First-principles data

According to r2SCAN+rVV10, a C atom (in C2H5; bonded to 2 H and C, and to Si of the surface) of reacted AlEt3 (split into C4H10AlCl (with Cl from the slab, with no bond to the surface) and C2H5 (on Si)) on Si0.5Ge0.5(100)-(2×1) with the dangling bond of every dimer atom saturated by one Cl (surface concentration Γ = 0.82 nm⁻²) (remark: one random arrangement of the alloy; other products may be lower) has a length of the shortest carbon–hydrogen bond of 1.09 Å, a maximum bond distance r_max(C–H) of 1.10 Å, a length of the C–C bond of 1.52 Å, a C–Si(surf) bond length of 1.87 Å and a vertical distance above the highest heavy atom of the adsorbate-free surface of -0.2 Å.

At the r2SCAN+rVV10 level, a C atom (in C6H18N3Ti; bonded to 3 H and N; one of 6 alike) of the adsorbed product of the step Ti(NMe2)4 → Ti(NMe2)3* + NMe2* on bare Ir(111) surface (surface concentration Γ = 0.98 nm⁻²) (remark: the product may have lower forms) shows a length of the shortest carbon–hydrogen bond of 1.09 Å, a maximum bond distance r_max(C–H) of 1.10 Å, a C–N bond length of 1.46 Å and a vertical distance above the highest heavy atom of the adsorbate-free surface of 2.9 Å.

According to r2SCAN+rVV10, a C atom (bonded to 3 H and Al; one of 2 alike) of intact adsorbed AlHMe2 on non-crystalline HfO2 carrying 6.7 OH per nm² of surface (surface concentration Γ = 0.84 nm⁻²) (remark: one small patch, and a learned potential made the glass) has a length of the shortest carbon–hydrogen bond of 1.09 Å, a maximum bond distance r_max(C–H) of 1.10 Å, a C–Al bond length of 1.97 Å and a vertical distance above the highest heavy atom of the adsorbate-free surface of 0.3 Å.